1. cubic MgMn in Pm-3m: LAK net magnetization 0.00 μ_B/atom
2. trigonal CdHgZn2S4 in P3m1, ordered, space group P3m1, 10% unlike pairs: DFT (PBEsol) relative energy vs. the P3m1 ordering with 20% heteroatomic pairs -0.057 meV atom⁻¹
3. thenardite-type silver sulphate, (100) biaxial strain, ε = -1%: r2SCAN meta-GGA hole effective mass mh* harmonically averaged over directions 1.365 m_e, strain energy per atom 0.794 meV atom⁻¹, average of the two in-plane principal stresses (tension taken as positive) -0.772 GPa
4. trigonal Ti3Se5Te in P3m1: DFT-LDA (remark: doubtful: it includes the strain energy of another functional's geometry) formation energy -1.11 eV atom⁻¹
5. rhombohedral RbLaS2 in R-3m, (0001) biaxial strain, ε = -2%: PET-OMat-S (machine-learned potential) strain energy per atom 6.464 meV atom⁻¹, average of the two in-plane principal stresses (tension taken as positive) -1.694 GPa
6. monoclinic ordered Zr0.8Ti0.2N in C2/m, biaxially strained by +3% in the (001) plane, cell otherwise fixed: PET-OMat-S (machine-learned potential) strain energy per atom 34.18 meV atom⁻¹, average of the two in-plane principal stresses (tension taken as positive) 14.54 GPa
7. BiSbI6, sheet, -2% uniaxial strain along a shortest lattice vector: HSE06 hybrid DFT electron affinity (EA) 3.90 eV
8. BAlAsSb in P3m1: HSEsol theoretical band gap 0.00 eV
9. rock-salt europium(II) sulfide in Fm-3m, -1.6% uniaxial deformation along [111]: DFT (PBE) average vF 1.464 10⁵ m/s, maximum local spin moment 6.560 μ_B, strain energy per atom 1.657 meV atom⁻¹, uniaxial stress (tension positive) -1.178 GPa
10. Al3BSb2As2 in Pmm2: SevenNet-0 (machine-learned potential) volume 23.4 Å³ per atom
11. Co2AuGe2 in Pmma: DFT (PBE) maximum local spin moment 0.090 μ_B
12. hexagonal Ti2Al3C4 in P63/mmc: r2SCAN meta-GGA formation energy -0.59 eV atom⁻¹
13. tetragonal YGe2NbO8 in I-4, +1% uniaxial deformation along [100]: DFT (PBEsol) c-axis length 10.65 Å, mass density 5.963 g/cm^3, avg. NN distance rNN 1.844 Å, shortest O–neighbor distance in the first coordination shell 1.777 Å, longest center-to-vertex distance in the O coordination polyhedron 1.792 Å, avg. transverse strain εT -0.322 %
14. GeSi2 in I-4m2, -0.5% biaxial strain in the (001) plane: DFT (PBEsol) (remark: without LO-TO splitting) ω_max(Γ) 481 1/cm
15. trigonal ordered ZnS0.5Se0.5 in P3m1, (11-20) biaxial strain, ε = +3%: DFT (PBEsol) electron band mass 0.12 m_e
16. monoclinic MnFe2CoB2 in Cm: PET-OMat-S (machine-learned potential) bulk modulus K 181 GPa
17. monoclinic Y3Sc2Al3N8 in Cm: PET-OMat-S (machine-learned potential) lowest zone-center optical phonon frequency (negative if imaginary) -46.23 1/cm
18. orthorhombic Tl2TaNbS5O in Pmmm, at a pressure of 3 GPa: DFT (PBEsol) cell length a 4.391 Å, unit-cell parameter b 4.790 Å, c-axis length 9.599 Å, mass density 7.064 g/cm^3, avg. NN distance rNN 2.458 Å, shortest O–neighbor distance in the first coordination shell 2.196 Å
19. monoclinic ordered Ge1.5Si1.5N4 in Pm, biaxially strained by +2% in the (010) plane, cell otherwise fixed: DFT (PBEsol) average of the two in-plane principal stresses (tension taken as positive) 9.624 GPa
20. trigonal TiCrN2 in P-3m1: DFT (PBEsol) net magnetization 0.55 μ_B/atom
21. tetragonal Ti2MoRu in P4/mmm: DFT (PBEsol) formation energy -0.42 eV atom⁻¹
22. tetragonal Cu2HfVO4 in P4/mmm, cell parameters taken from Li2HfVO4: DFT (PBEsol) net magnetization 0.27 μ_B/atom
23. rhombohedral Cd4MnS5 in R3m, (0001) biaxial strain, ε = -1%: WC maximum local spin moment 4.588 μ_B, strain energy per atom 1.448 meV atom⁻¹, average of the two in-plane principal stresses (tension taken as positive) -0.946 GPa
24. 3R-MoS2 in R3m, +2.25% shear strain between [0001] and [11-20]: vdW-DF-cx (remark: doubtful: the result may have an error that comes from the set-up or the analysis) electron band mass 0.62 m_e [experiment: MoS2 (P63/mmc): electron mass 0.85 m_e (approximate, electron-doped surface layer, density of order 1e13 cm-2, ARPES)]